Simulation summary

Pd3Nb2Se8 (Pbam, No. 55), -2% (001) biaxial strain by GGA-PBEsol (remark: doubtful) => hole mass (harmonic mean over directions) 0.716 m_e